Simulation summary

formula  symmetry  system  theory  remark  result
Sb_i in amorphous Si3N4  -  charge state +1, E_F at midgap, averaged over the lowest-energy site of each cell  r²SCAN+rVV10 on r²SCAN geometries  not checked against measurements; a learned potential made the glass; the guest binds to a flaw of the glass in some cells  solution energy (against a free Sb atom) 0.25 eV
reaction of SnH2Cl2 with H2 to form SnH3Cl and HCl in the gas phase  -  -  transition-state theory with Eckart tunneling on ωB97M-V//ωB97X-D3(BJ)  this method missed its lab check on rates  log10 of the rate constant in cm³ molecule⁻¹ s⁻¹ (100 °C, high-pressure limit) -36.5; log10 of the rate constant in cm³ molecule⁻¹ s⁻¹ (200 °C, high-pressure limit) -31.3; log10 of the rate constant in cm³ molecule⁻¹ s⁻¹ (300 °C, high-pressure limit) -27.9; log10 of the rate constant in cm³ molecule⁻¹ s⁻¹ (400 °C, high-pressure limit) -25.4
amorphous 2:3:1 indium-gallium-zinc oxide  -  Ga atom (bonded to 5 O at 1.87 to 2.10 Å), undefected host, quenched structure no. 8  DFT (r2SCAN)  such values missed their lab check; a learned potential made the glass; the sign means little, as η is near 1  quadrupole coupling C_Q of ⁷¹Ga 13.9 MHz; field-gradient asymmetry η 0.98
theta-Al2O3  No. 12  (N_O–H_i) defect complex, charge -1, spin 1/2, on the O site with 3 Al at a mean 1.83 Å, about Cs symmetry, nucleus: O with 3 Al at 1.79 to 1.86 Å, 2.39 Å from the atom with the most spin, mean of 2 alike  hybrid DFT (HSE06)  this charge is never the stable one  net p spin on the atom (in its PAW sphere) 0.020 electrons
the reaction CC(O)CCO* → CC(C)O* + CO* on Ir(100)  -  -  r²SCAN+rVV10//rev-vdW-DF2  the same calculation in rev-vdW-DF2 missed its lab check  activation barrier from the adsorbed reactant 0.39 eV
Al3Zr4  No. 191  (O_i–V_Zr) defect complex, vacancy at the Zr 2e Wyckoff position  PBEsol + defect scattering theory  not checked against measurements  residual resistivity in the dilute limit (averaged over directions) 40.6 μΩ cm per at.%
monoclinic ZrO2  -  Fe_Zr, spin state with total moment 6 μB for defect charge +2 and 5 μB for defect charge +1  DD-r²SCAN  the host also self-traps holes; from an extrapolated curve; such barriers missed their lab check, and real ones can be far lower  classical capture barrier from the configuration-coordinate curves (hole capture at charge +1) 0.03 eV; Marcus capture barrier (hole capture at charge +1) 0.03 eV
alpha-AlF3 (01-12) slab with one surplus AlF3 formula unit on the surface  -  ligand transfer F* + AlCl(CH3)2 → CH3* + AlFCl(CH3), which hands CH3 to the added Al atom (originally bonded to 5 F; already with 1 CH3 in place of as many F), periodic surface cell, 1.92 nm² in area  r²SCAN+rVV10  -  zero-point correction to the adsorption energy before reaction 0.04 eV; zero-point correction to the reaction energy (from the separated reactants to the separated products) -0.01 eV
AlMe2(OiPr) adsorbed on bare θ-TaN(0001), ending in Ta  -  molecularly adsorbed at 1.12 per nm²  rev-vdW-DF2  the surface is metastable, as it has a lower form; at best metastable, as a reacted form is lower in r2SCAN+rVV10  shortest bond from adsorbate O to surface Ta 2.07 Å
hexagonal La2O3  P-3m1  Si on La's site next to Y on La's site, charge +1, C1 but nearly Cs symmetry, local vibrational mode: the 3rd highest of 4, mainly a stretch of O-Si  HSE06 at r²SCAN's lattice  its lab check passed, but had no case like this  harmonic wavenumber 823 cm-1
elementary step MoI4* → MoI3* + I* on O-covered Mo(110) with 10.7 preadsorbed O atoms per nm²  -  slab area 1.12 × 10⁻¹⁴ cm² per cell  harmonic transition-state theory on RPBE//rev-vdW-DF2  the layer rearranges into a higher form than its reference, and a lower one may exist; it may split as it lands; the layer has a lower arrangement that the search missed; the saddle has no imaginary mode on a rigid slab; may be too fast, as any rise to the separated fragments isn't counted  log10 of the forward rate constant in s⁻¹ (200 °C) 2.9; log10 of the forward rate constant in s⁻¹ (300 °C) 4.6; log10 of the forward rate constant in s⁻¹ (400 °C) 5.8
parallel bilayer of H-WTe2 on ZrS2 midway between AbC AbA and AbC BcB stacking  -  atomic planes listed from the bottom, A/B/C for anions, layers strained to share one in-plane unit cell  rev-vdW-DF2  not checked against measurements; rough, as the gap is nearly or fully closed; sensitive to the choice of valence shells  energy relative to AbC AbA stacking 26.77 meV per unit cell; interlayer spacing between the facing atomic planes 3.260 Å
single W adatom on the Cu_0.75Zn_0.25 top layer of Cu(100)  -  -  r²SCAN+rVV10  the adatom is metastable, as it's lower once it enters or rearranges the surface; functionals disagree on its spin; the added element's arrangement is assumed  energy change on exchange with a surface atom -1.517 eV
Ni2Si  No. 62  randomly placed Ni atoms on Si sites, defect site fraction 12.0/100 overall, 36% on Si sites, FM initial guess, static ions, mean over x, y and z  r²SCAN + Kubo-Greenwood on PBEsol geometries  a cell changed shape, which a film might not allow; this functional tends to overestimate metals' moments  residual resistivity of one spin channel alone (spin parallel to the starting moments) 99 μΩ cm; residual resistivity of one spin channel alone (spin antiparallel to the starting moments) 180 μΩ cm
hexagonal GeO2  -  (P_Ge–V_Ge) defect complex, charge -1, C1 symmetry, local vibrational mode: the highest of 6 found about its light atoms, mainly a stretch of O-P  RPBE at r²SCAN's lattice  its lab check passed, but had no case like this; further local modes may be missing  harmonic wavenumber 1242 cm-1
amorphous In2O3  -  In atom (bonded to 6 O at 2.09 to 2.54 Å) (the higher in coupling of 2 such), undefected host, quenched structure no. 5  DFT (r2SCAN)  such values missed their lab check, which had only other elements; a learned potential made the glass  quadrupole coupling C_Q of ¹¹⁵In 282 MHz; field-gradient asymmetry η 0.60